Within PBE0-D3(BJ)/SMD//B3LYP-D4 with no outer waters and a literature proton hydration energy, [Ga(C4H5O6)(H2O)5]²⁺ = [Ga(C4H4O6)(H2O)4]⁺ + H2O + H⁺ (aqueous) (ligand, in any protonation state: L-tartrate) (remark: the same calculation in ωB97M-V/SMD missed its lab check; the method's mean absolute error on like measurements is 4.1 log units) is found to have an acidity constant pK_a at 25 °C of -4.1.
the acid dissociation equilibrium [Co(NH3)5(H2O)]³⁺ ⇌ [Co(NH3)5(OH)]²⁺ + H⁺ in water was studied in r2SCAN-D4/SMD//B3LYP-D4 with 12 explicit outer waters (remark: the same calculation in ωB97M-V/SMD missed its lab check; the method's mean absolute error on like measurements is 2.6 log units), where its acidity constant pK_a at 25 °C equals 0.8.